Ra$_{2}$SeF$_{2}$ (#139) by r²SCAN+SOC → average electron effective mass 0.27 m_e
LuSb2O4Cl (P4/mmm) by DFT-LDA → average electron effective mass 0.26 m_e
Zn$_{7}$S$_{3}$Te$_{4}$ (#44) by DFT (r2SCAN) → average electron effective mass 0.15 m_e
Sc$_{3}$GaAl$_{2}$N$_{6}$ (#156) by DFT (PBEsol) (remark: doubtful) → average electron effective mass 1.13 m_e
CsNaH2 (R3m) by mBEEF → average electron effective mass 0.47 m_e
B$_{4}$NPAs$_{2}$ (#6) by hybrid DFT (HSE06) → average electron effective mass 0.48 m_e
ordered Rb$_{0.5}$K$_{0.5}$SbF$_{4}$ (#5) by DFT (r2SCAN) → average electron effective mass 1.43 m_e
ScInS$_{2}$ (#160) by LMBJ → average electron effective mass 0.35 m_e
Ba$_{8}$P$_{4}$SO (#12) by DFT (r2SCAN) (remark: doubtful) → average electron effective mass 0.67 m_e
Na$_{2}$Mg$_{2}$SbBi (#99) by optPBE-vdW → average electron effective mass 0.07 m_e
MgHg$_{2}$SSe$_{2}$ (#36) by DFT (PBEsol) → average electron effective mass 0.05 m_e
RbY$_{2}$AgS$_{4}$ (#187) by DFT (r2SCAN) → average electron effective mass 0.71 m_e
K$_{2}$AuH$_{5}$ (#107) by TASK → average electron effective mass 0.88 m_e
PbMgK₂Te₄ (#121) by DFT (r2SCAN) → average electron effective mass 0.31 m_e
MgGa2SnN4 (I-42m) by DFT (PBEsol) → average electron effective mass 0.13 m_e
ordered BeS$_{0.2}$Te$_{0.8}$ (#160) by PBEsol+U → average electron effective mass 0.38 m_e
CsLiCdO$_{2}$ (#12) by r²SCAN+D3(BJ)-ATM → average electron effective mass 0.35 m_e
K$_{2}$MoF$_{5}$ (#123) by r²SCAN+SOC (remark: not the ground state; doubtful) → average electron effective mass 0.96 m_e
FrTlInCl3 (Cmmm) by DFT (PBEsol) → average electron effective mass 0.51 m_e
LaLuInF$_{7}$ (#38) by BEEF-vdW → average electron effective mass 1.22 m_e
NbLuS₄ (#88) by r²SCAN+D3(BJ)-ATM → average electron effective mass 0.86 m_e
Mg6TeS5 (Pm) by DFT (PBEsol) → average electron effective mass 0.24 m_e
Na$_{2}$YScS$_{4}$ (#164) by LDA (VWN) → average electron effective mass 0.68 m_e
TlInTi$_{2}$O$_{7}$ (#5) by DFT (r2SCAN) → average electron effective mass 0.94 m_e
SrPbZnO$_{2}$ICl (#8) by mBJ → average electron effective mass 0.84 m_e
K$_{2}$AgYI$_{6}$ (#146) by DFT (r2SCAN) → average electron effective mass 0.65 m_e
ordered InSiTe$_{1.5}$S$_{1.5}$ (#8) by BEEF-vdW → average electron effective mass 0.16 m_e
SrSnS$_{2}$ (#26) by hybrid DFT (HSE06) → average electron effective mass 0.15 m_e
ordered Mg$_{0.25}$Zn$_{0.75}$Se$_{0.75}$Te$_{0.25}$ (#156) by MN15-L → average electron effective mass 0.16 m_e
Pb$_{5}$GeTe$_{6}$ (#12) by SCAN+rVV10 (remark: doubtful) → average electron effective mass 0.13 m_e
HgZn$_{2}$SSe$_{2}$ (#44) by DFT-LDA (remark: doubtful: the gap is so narrow that the bands may be inverted) → average electron effective mass 0.04 m_e
GaAl4N5 (R3m) by DFT (r2SCAN) → average electron effective mass 0.38 m_e